{"formula": "rhombohedral YOF", "sg": "R-3m", "case": "Si on O's site", "xc": "G₀W₀@r²SCAN + r²SCAN relaxation energies", "remark": "the host's gap may be too narrow; the carriers probably lie mostly on the host's atoms; not converged with the cell's size; not checked against measurements", "(−/2−) thermodynamic transition level above the valence band edge [eV]": 5.44}
{"formula": "N2OSi2", "sg": "#36", "case": "Mn atom occupying a Si lattice site (Mn(Si)), in its lowest form at each charge", "xc": "HSE06", "remark": "not checked against measurements", "(0/−) thermodynamic transition level above the valence band edge [eV]": 2.11, "shift per unit pressure of the (0/-1) defect level measured from the valence band edge, E_T − E_V [meV/GPa]": 38, "pressure coefficient of the depth of the (0/-1) charge transition level below the conduction band edge [meV/GPa]": 20}
{"formula": "monoclinic ZrO2", "sg": "P21/c", "case": "Cr on Zr's site, in its lowest form at each charge", "xc": "HSE06", "remark": "not checked against measurements", "(−/2−) thermodynamic transition level above the valence band edge [eV]": 4.45, "shift per unit pressure of the (-1/-2) defect level measured from the valence band edge, E_T − E_V [meV/GPa]": 39, "pressure coefficient of the depth of the (-1/-2) charge transition level below the conduction band edge [meV/GPa]": -43}
{"formula": "an adatom of O on free-standing monolayer 2H-WSe2", "xc": "dielectric-dependent range-separated hybrid r²SCAN", "remark": "the same atoms are lower as another defect; a charge is only barely stable; such values missed their lab check", "(0/−) thermodynamic transition level above the valence band edge [eV]": 2.54, "(0/−) thermodynamic transition level below the conduction band edge [eV]": 0.03, "charge-state transition energy E(0/-1) on the absolute vacuum scale [eV]": -3.22}
{"formula": "HfO4Si", "sg": "#141", "case": "Hf vacancy (V(Hf)), in its lowest form at each charge", "xc": "DD-r²SCAN", "remark": "not checked against measurements", "(0/2−) thermodynamic transition level above the valence band edge [eV]": 2.42, "shift per unit pressure of the (0/-2) defect level measured from the valence band edge, E_T − E_V [meV/GPa]": 13, "pressure coefficient of the depth of the (0/-2) charge transition level below the conduction band edge [meV/GPa]": 11}
{"formula": "an adatom of I on free-standing monolayer 2H-MoS2", "xc": "HSE06", "remark": "such values missed their lab check", "(+/0) thermodynamic transition level above the valence band edge [eV]": 0.31, "(+/0) thermodynamic transition level below the conduction band edge [eV]": 1.91, "charge-state transition energy E(+1/0) on the absolute vacuum scale [eV]": -6.06, "(0/−) thermodynamic transition level above the valence band edge [eV]": 1.78, "(0/−) thermodynamic transition level below the conduction band edge [eV]": 0.44, "charge-state transition energy E(0/-1) on the absolute vacuum scale [eV]": -4.60}
{"formula": "wurtzite GaN", "sg": "P63mc", "case": "Pd on Ga's site, net spin 2 μB at charge +1 and 3 μB at charge 0", "xc": "r2SCAN", "remark": "this method missed its lab check", "(+/0) thermodynamic transition level above the valence band edge [eV]": 0.25, "(+/0) thermodynamic transition level below the conduction band edge [eV]": 2.11}
{"formula": "hexagonal La2O3", "sg": "P-3m1", "case": "Y on La's site, net spin 1 μB at charge +1 and 0 μB at charge 0", "xc": "DD-r²SCAN", "remark": "the host itself traps this carrier about as well", "(+/0) thermodynamic transition level above the valence band edge [eV]": 0.92, "(+/0) thermodynamic transition level below the conduction band edge [eV]": 5.11}
{"formula": "bixbyite In2O3", "case": "Ru at an interstitial site (Ru(i))", "xc": "G₀W₀@r²SCAN + r²SCAN relaxation energies", "remark": "a lower state may be missing; less sure for a partly filled d or f shell; an unsure finite-size correction; the host's gap may be too narrow; a doubtful quasiparticle; not converged with the cell's size; not checked against measurements", "(3+/2+) thermodynamic transition level above the valence band edge [eV]": 1.64}
{"formula": "B-Ta2O5", "sg": "C2/c", "case": "Se on O's site, on the 8f site with 2 Ta neighbours at a mean 1.92 Å", "xc": "HSE06", "remark": "the host's gap is unsure", "(4+/2+) thermodynamic transition level above the valence band edge [eV]": 2.72, "(4+/2+) thermodynamic transition level below the conduction band edge [eV]": 2.04, "(2+/0) thermodynamic transition level above the valence band edge [eV]": 2.82, "(2+/0) thermodynamic transition level below the conduction band edge [eV]": 1.94}
{"formula": "beta-N4Si3", "sg": "#176", "case": "Pd atom occupying a Si lattice site (Pd(Si)), net spin 3 μB at charge -1 and 2 μB at charge -2", "xc": "HISS", "remark": "the spin is unsure; this method missed its lab check", "(−/2−) thermodynamic transition level above the valence band edge [eV]": 2.97, "(−/2−) thermodynamic transition level below the conduction band edge [eV]": 3.65}
{"formula": "cobalt atom replacing tungsten next to a missing sulfur atom in a free-standing 2H-WS2 monolayer", "xc": "r²SCAN+rVV10+SOC", "remark": "such values missed their lab check", "(+/0) thermodynamic transition level above the valence band edge [eV]": 0.07, "(+/0) thermodynamic transition level below the conduction band edge [eV]": 1.64, "charge-state transition energy E(+1/0) on the absolute vacuum scale [eV]": -5.66, "(0/−) thermodynamic transition level above the valence band edge [eV]": 1.11, "(0/−) thermodynamic transition level below the conduction band edge [eV]": 0.60, "charge-state transition energy E(0/-1) on the absolute vacuum scale [eV]": -4.61}
{"formula": "m-HfO2", "case": "Te atom occupying an O lattice site (Te(O)), on the O site with 3 Hf neighbours at a mean 2.08 Å, net spin 0 μB at charge 0 and 1 μB at charge -1", "xc": "HSE06", "(0/−) thermodynamic transition level above the valence band edge [eV]": 5.38, "(0/−) thermodynamic transition level below the conduction band edge [eV]": 0.34}
{"formula": "N on O's site in amorphous In-Ga-Zn oxide (In:Ga:Zn = 2:1:2)", "case": "at an O site originally bonded to Ga at 1.94 Å, Zn at 1.98 Å, Zn at 1.99 Å, In at 2.22 Å", "xc": "r2SCAN", "remark": "a learned potential made the glass; not checked against measurements, and a related check on crystals missed; one site in one model; includes a lasting rearrangement of the glass", "(+/−) thermodynamic transition level above the valence band edge [eV]": 0.79}
{"formula": "zinc-blende SiGe", "sg": "F-43m", "case": "Y on Si's site, an ordered alloy, net spin 1 μB at charge 0 and 0 μB at charge -1", "xc": "HSE06", "(0/−) thermodynamic transition level above the valence band edge [eV]": 0.32, "(0/−) thermodynamic transition level below the conduction band edge [eV]": 0.77}
{"formula": "interstitial O in amorphous Ga-Zn oxide (Ga:Zn = 5:1)", "case": "at a site where it rests at charge 0 as a peroxide ion, with O bonded to Ga at 1.90 Å, Ga at 2.23 Å, Zn at 2.36 Å, and O bonded to Ga at 1.96 Å, Ga at 2.08 Å", "xc": "r2SCAN", "remark": "a learned potential made the glass; not checked against measurements, and a related check on crystals missed; one site in one model", "(0/2−) thermodynamic transition level above the valence band edge [eV]": 0.80}